DFT results

## Cd$_3$Zn$_2$SeTe$_4$ (space group Cm)
r²SCAN results
average volume per atom: 31.1 Å3/atom